First-principles data

1. hydroxylated α-Al2O3(0001), with 15.3 bridging OH per nm², band of the bend of OH bonded to two Al (mixed with the bend of OH bonded to two Al and Hf; the 2nd highest in wavenumber of 3 such; 5 modes per cell) at the reacting site before the step O-H* + (O)2HfCl2* → (O)3HfCl* + HCl (earlier: HfCl4 binds at O-H and loses Cl as HCl, then the grafted group loses Cl as HCl to another O-H), 1.4 nm² cell: GGA-PBEsol (remark: not checked against measurements) out-of-plane IR intensity per cell 220 km/mol
2. cuprite Cu2O, Na at the Cu position adjacent to Zn at the Cu position (NaCu–ZnCu), most favourable atomic arrangement for each defect charge: HSE (remark: not checked against measurements) formation enthalpy change ΔHf of the defect (q = -1, EF = E_VBM) at -1.5% hydrostatic volumetric strain 72 meV, formation enthalpy change ΔHf of the defect (q = -1, EF = E_VBM) at +1.5% hydrostatic volumetric strain -98 meV, E_f(ε) − E_f(0) for charge state q = -1 with EF at the VBM, biaxial strain ε = -2% in the (001) plane, most favorable orientation -41 meV, E_f(ε) − E_f(0) for charge state q = -1 with EF at the VBM, biaxial strain ε = +2% in the (001) plane, most favorable orientation -169 meV, E_form(ε = -1%) − E_form(ε = 0), uniaxial σ ∥ [110], q = -1, EF = EV, lowest-energy orientation -26 meV, E_form(ε = +1%) − E_form(ε = 0), uniaxial σ ∥ [110], q = -1, EF = EV, lowest-energy orientation -40 meV
3. rutile TiO2 with 1 Ti replaced by In and 1 by P in a supercell of 16 formula units, lowest-energy configuration found, relaxed to zero stress, space group Cm, parent rutile axes with a ≤ b: PBEsol on r2SCAN+rVV10 geometries (remark: this method missed its lab check) a-axis high-frequency permittivity ε∞ 6.70, electronic dielectric constant ε∞ along b 6.70, optical-frequency dielectric constant for E ∥ c 8.08
4. Al1 C1 Ti2 in #194, MAX phase, tensile loading along [10-10] under uniaxial-stress conditions: r²SCAN (remark: past the first instability in r2SCAN) ε_trans (⊥ load, ⊥ [-12-10]) at ε_axial = +15% -2.7 %, ε_trans (⊥ load, ⊥ [-12-10]) at ε_axial = +17.5% -3.2 %, ε_trans (⊥ load, ⊥ [-12-10]) at ε_axial = +20% -3.8 %, ε_trans (⊥ load, ⊥ [-12-10]) at ε_axial = +22.5% -4.5 %, ε_trans (⊥ load, ⊥ [-12-10]) at ε_axial = +25% -5.7 %
5. wurtzite GaN in P63mc, interstitial N next to interstitial N, charge 0, C1 symmetry, local vibrational mode: the 3rd highest of 7 found about its light atoms: r²SCAN ν_harm 1006 1/cm, harmonic vibrational wavenumber after double ¹⁴N → ¹⁵N substitution of the defect's two N atoms 986 1/cm, harmonic frequency with ¹⁵N substituted for ¹⁴N at an N site 1.36 Å from the defect N atom 993 1/cm
6. bare (0001)-oriented ruthenium surface, C atom (bonded to O and Cr, and to 3 Ru of the surface; one of 3 alike) of intact adsorbed Cr(CO)6, adsorption density 0.99 nm⁻²: r2SCAN on r2SCAN+rVV10 geometries (remark: at best metastable, as a reacted form is lower) atoms-in-molecules (AIM) charge on C in the ground state 0.35 e, Bader charge on core-ionised C, counting the hole's positive charge -0.32 e, Bader electron gain ΔN of the adsorbate in response to core ionization (overestimates the transferred charge) 1.08
7. bond scission of adsorbed NH2NH that gives NHNH* and H* on iridium (100): harmonic transition-state theory on optB88-vdW//rev-vdW-DF2 (remark: the same calculation in rev-vdW-DF2 missed its lab check on barriers) decadic logarithm of the forward rate coefficient in s⁻¹ at 200 °C 6.8, decadic logarithm of the forward rate coefficient in s⁻¹ at 300 °C 7.9, decadic logarithm of the forward rate coefficient in s⁻¹ at 400 °C 8.7, log10 of the backward rate constant in site⁻¹ s⁻¹ at 300 °C and unit coverages -0.3
8. N_O substitutional defect near the Al2O3/Al0.25Ga0.75N(0001) interface, 0.7 Å into amorphous Al2O3 from interface 1, Ga face (0001) of Al0.25Ga0.75N against Al2O3, site bonded to 2 Al + 1 Ga: r²SCAN (remark: one site in one model; a lower electronic state wasn't relaxed; the same calculation in HSE06 missed its lab check) effective correlation energy U for defect charge q = +2 0.34 eV
9. amorphous indium gallium zinc oxide with an atomic ratio of In:Ga:Zn = 2:3:1, O atom (bonded to 3 In and 1 Zn; 3.69 Å from the defect) at an O vacancy holding one H (charge -1; as H on metal; the missing O was bonded to 1 In, 1 Ga and 1 Zn; nearest metals In at 1.8 Å, Zn at 2.1 Å, Ga at 2.3 Å, In at 3.2 Å and In at 3.3 Å): r²SCAN (remark: such values missed their lab check; a learned potential made the glass; it may ionize in a larger cell; metals trap two of the electrons, and in HSE06 such forms are almost never as stable as charge +1; includes a lasting rearrangement of the glass) ¹⁷O quadrupolar coupling constant C_Q -3.74 MHz, asymmetry parameter of the nuclear quadrupole interaction 0.62
10. HfO2 in Pca21, Al on Hf's site next to N on O's site, charge +3, spin 1/2, on the O site with 3 Hf at a mean 2.10 Å, about C1 symmetry, nucleus: Al with 4 O at 1.79 to 1.89 Å, 1 N at 1.95 Å and 2 Hf at 2.89 to 2.91 Å, part of the defect, 1.95 Å from the atom with the most spin: DD-PBE0 on HSE06 geometries (remark: the electron may be partly the host's own; the isotropic part lacks core polarization) isotropic ²⁷Al HFCC 32.8 MHz, b(²⁷Al) = (A∥ − A_iso)/2 5.25 MHz
11. rutile SnO2, Al at the Sn position adjacent to In at the Sn position (AlSn–InSn), charge -1, spin 1/2, about Cs symmetry, nucleus: Sn with 6 O at 2.06 to 2.10 Å, 3.56 Å from the atom with the most spin: DD-PBE0 on HSE06 geometries N↑ − N↓ in the atom's Voronoi cell -0.001 electrons
12. Co(0001) with no preadsorbed species, band of the bend of CH bonded to two C and Co (the 3rd highest in wavenumber of 3 such; 2 modes per cell) at the reacting site after the step aniline → NHPh* + H* (aniline dissociates at a bond to H), cell area 0.8 nm²: rev-vdW-DF2 (remark: not checked against measurements; the product may have lower forms) out-of-plane IR intensity per cell 19 km/mol
13. Si, Au on a lattice site adjacent to an interstitial Mn atom (Au_Si–Mn_i), charge 0, spin 2, about Cs symmetry, nucleus: Si with 3 Si at 2.33 to 2.38 Å, 1 Au at 2.44 Å and 1 Mn at 2.77 Å, 2.77 Å from the atom with the most spin: r2SCAN on HSE06 geometries (remark: sensitive to the k-mesh) N↑ − N↓ in the atom's Voronoi cell 0.073 electrons
14. bare Mo(110), C atom (in C5H5; bonded to H and 2 C, and to Mo of the surface) of the adsorbed product of the step CoCp2 → Co(C5H5)* + C5H5*, coverage 0.89 per nm²: r2SCAN+rVV10 (remark: the product may have lower forms) C–H bond length 1.08 Å, bonded C–C distance 1.44 Å, adsorbate–surface C–Mo bond length 2.24 Å, z coordinate relative to the highest non-hydrogen atom of the slab without adsorbate 2.3 Å
15. polar orthorhombic (Pca21) Hf0.5Zr0.5O2 with Sr on 3.12% of the cation sites and compensating vacancies on 1.56% of the O sites, Zr16Hf15SrO63 SQS supercell, one configuration, matched to the polar phase's (111) plane at -2% biaxial strain, own lowest-energy orientation: HSE06 on r2SCAN+rVV10 geometries (remark: not checked against measurements) total energy difference with respect to the Pca2_1 ferroelectric film 0.0 meV per formula unit
16. polar orthorhombic (Pca21) Hf0.5Zr0.5O2 with Ca on 6.25% of the cation sites and compensating vacancies on 3.12% of the O sites, (111) film, in-plane biaxial strain 0%, a single quasi-random Hf15Zr15Ca2O62 configuration, best (lowest) unconstrained path found for reversing P in 32 f.u.: r²SCAN (remark: not checked against measurements) polarization switching barrier 33.1 meV per formula unit
17. bixbyite In2O3 in Ia-3, N on O's site next to a vacancy of In, charge +1, spin 1/2, on the In site with 6 O at a mean 2.19 Å, about C1 symmetry, nucleus: O with 1 N at 1.36 Å and 2 In at 2.30 to 2.33 Å, 1.36 Å from the atom with the most spin, mean of 2 alike: r2SCAN on HSE06 geometries (remark: this charge is never the stable one) ¹⁷O nuclear quadrupole coupling e²Qq/h -10.9 MHz, N↑ − N↓ in the atom's Voronoi cell 0.119 electrons
18. bare (111)-oriented platinum surface, ordered monolayer of the carboxylic acid C9H18O2 (R-COOH → RCOO* + ½ H2, R = octyl), coverage 4.28 molecules nm⁻², 2 per surface cell: optB88-vdW on rev-vdW-DF2 geometries (remark: not checked against measurements) grafting energy per molecule from the vapour onto the ungrafted surface (favourable when negative) -1.14 eV
19. Cu in #225, interstitial C paired with Co substituting for Cu, 108-site cell, d_pair = 3.11 Å, 3 host neighbors in common, CN(C–Cu) = 6: r²SCAN relaxation volume change ΔV_rel on pairing -0.1 Å^3, maximum host-atom displacement 0.13 Å, QTAIM atomic charge q(Co) 0.22 e, minimum Co-Cu distance 2.52 Å, displacement of Co from the ideal lattice site 0.03 Å, QTAIM atomic charge q(C) -0.93 e
20. 6-atom indium cluster on the bare (110) surface of rutile TiO2, lowest-energy structure found, unreacted with the surface: HSE06+D3(BJ)//r2SCAN+rVV10 (remark: the same calculation in r2SCAN+rVV10 missed its lab check; a larger cell may hold a lower, longer shape; the program warned about an electronic state; depends on the slab's thickness; the flat form isn't level) energy gain per atom on clustering of isolated adatoms (positive if clustering is favourable) -0.23 eV, cluster binding energy per atom with respect to atoms in vacuum (> 0 if bound) 2.16 eV, splitting energy into 4-atom + 2-atom adsorbed clusters -0.70 eV
21. gaseous BCl(NH2), name: amidochloroboron: binary-encounter-Bethe (BEB) theory on G0W0 levels//ωB97X-D3(BJ) (remark: this method missed its lab check) peak electron-impact TICS 8.09 Å²
22. B2 Zr1 in #191, vacancy-mediated vanadium diffusion, replacing zirconium, with a zirconium-site vacancy as its partner: r²SCAN QTAIM (Bader) net atomic charge of V at the saddle point 1.04 e, magnetic moment of V at the transition state 0.35 Bohr magnetons, defect relaxation volume in the saddle-point configuration -3.8 Å^3, d_min(V-B) at the TS 2.36 Å, d_min(V-Zr) at the TS 2.60 Å
23. reaction [Pd(C2HO4)(H2O)3]⁺ ⇌ [Pd(C2O4)(H2O)2] + H2O + H⁺ in aqueous solution, ligand, in any protonation state: oxalate: PBE0-D3(BJ)/SMD//B3LYP-D4 with 12 explicit outer waters (remark: the same calculation in ωB97M-V/SMD missed its lab check; the method's mean absolute error on like measurements is 2.2 log units) pK_a at 25 °C -4.4
24. ZnO in the NaCl (B1) structure with 4.17% cerium on the metal sites and compensating metal vacancies on 4.17% of them, zero external stress, random alloy modelled by one Zn44Ce2O48 SQS: HSE06 on r2SCAN+rVV10 geometries (remark: this method missed its lab check) calculated electronic band gap (counting any defect levels) 2.9 eV